Compound & System & Method & Remark & Result \\
\hline
α-quartz SiO2(0001) with 9.7 geminal silanols per nm² & etch step (*O)2SiF2 + MeOH(g) → (*O)SiF2(OCH3) + *OH (MeOH breaking the Si-O back bond), 1.44 nm² cell & HSE06-D3(BJ)//r2SCAN+rVV10 & r2SCAN+rVV10 missed its lab check on barriers; a higher saddle may lie on the way & E(TS) − E(adsorbed reactants) 1.38 eV; relative TS energy (separated reactants = 0) 0.61 eV; activation energy of the reverse reaction 0.78 eV \\
H-passivated 4H-SiC(0001) with one H atom per top-layer Si & reaction Si-H* + MoO2Cl2 → Si-MoO2Cl* + HCl, A = 0.98 nm² per cell & ωB97M-V//r2SCAN+rVV10 & r2SCAN+rVV10 missed its lab check on barriers; a lower path may exist; on the hexagonally stacked one of this polytype's two terraces & E$_{TS}$ − E$_{IS}$, with the adsorbed state as initial state (IS) 2.79 eV; E$_{TS}$ − E(separated reactants) 2.43 eV \\
otherwise hydrogen-covered silicon (001)-(2×1) surface with SB steps in the nonrebonded configuration & reaction GaCl3(g) → GaCl2* + Cl* (dissociative adsorption) at two neighbouring atoms of a step's edge (bare Si and bare Si), A = 4.73 nm² per surface cell & HSE06-D3(BJ)//r2SCAN+rVV10 & r2SCAN+rVV10 missed its lab check on barriers; a barrierless path may exist; a higher saddle may lie on the way; a spin crossing wasn't calculated; the saddle covers only a later part of the step & activation barrier relative to the start of the reaction pathway 0.01 eV; saddle-point energy relative to the separated reactants -2.64 eV; reverse reaction barrier 0.46 eV; overall activation energy, largest rise from any state to a later one 0.01 eV \\
a-Si$_3$N$_4$ slab terminated by NH$_2$ (4.3 nm⁻²) and NH (4.3 nm⁻²) & reaction N-H* + SnCl4 → N-SnCl3* + HCl, A = 1.16 nm² per cell & optB88-vdW//r2SCAN+rVV10 & r2SCAN+rVV10 missed its lab check on barriers; its edge-sharing tetrahedra may be unusually reactive; one patch of a glass that a learned potential made; the saddle may be that of another motion; the slab has a lower form & E$_{TS}$ − E$_{IS}$, with the adsorbed state as initial state (IS) 0.76 eV; E$_{TS}$ − E(separated reactants) -0.82 eV; largest barrier from a minimum on the path itself 0.90 eV \\
bare Si(001)-2×1 surface & reaction Si3H8(g) → SiH(SiH3)2* + H* (dissociative adsorption; SiH(SiH3)2 goes to the Ge atom and H to the Si atom) at the two atoms of one dimer (bare Si and bare Ge), A = 2.36 nm² per surface cell & RPBE//r2SCAN+rVV10 & r2SCAN+rVV10 missed its lab check on barriers & surface reaction barrier from the adsorbed reactant, E$_{act}$ 0.29 eV; saddle-point energy relative to the separated reactants 0.44 eV; reverse reaction barrier 1.61 eV; overall activation energy, largest rise from any state to a later one 0.44 eV \\
non-crystalline Al$_2$O$_3$ with 7.2 surface OH groups per square nanometer & reaction Ru(cymene)(chd) → Ru(cymene)* + chd (Ru(cymene)(chd) = (1,3-cyclohexadiene)(p-cymene)ruthenium), A = 1.11 nm² per cell & r2SCAN+rVV10 & this method missed its lab check on barriers; a lower path may exist; crowded by its periodic images; includes a surface proton's move; one patch of a glass that a learned potential made; the products lie above the transition state; the saddle may be that of another motion; the slab has a lower form & E$_{TS}$ − E$_{IS}$, with the adsorbed state as initial state (IS) 1.44 eV \\
hydroxylated monoclinic HfO$_2$(-111) surface with 2.3 terminal and 2.3 bridging OH groups per nm² & reaction O-H* + HfCl4 → O-HfCl3* + HCl, A = 1.31 nm² per cell & optB88-vdW//r2SCAN+rVV10 & r2SCAN+rVV10 missed its lab check on barriers; the saddle may be that of another motion & E$_{TS}$ − E$_{IS}$, with the adsorbed state as initial state (IS) 0.50 eV; E$_{TS}$ − E(separated reactants) -2.17 eV; largest barrier from a minimum on the path itself 0.54 eV \\
hydroxylated rutile SnO$_2$(110) (4.7 terminal OH nm⁻², 4.7 bridging OH nm⁻²) & reaction OH* + CF3COOH → O2CCF3* + H2O (surface group's replacement), A = 1.29 nm² per surface cell & rev-vdW-DF2//r2SCAN+rVV10 & not checked against measurements; sensitive to the slab's thickness & surface reaction barrier from the adsorbed reactant, E$_{act}$ 0.91 eV; saddle-point energy relative to the separated reactants 0.14 eV; barrier for the back reaction of the adsorbed products 0.74 eV \\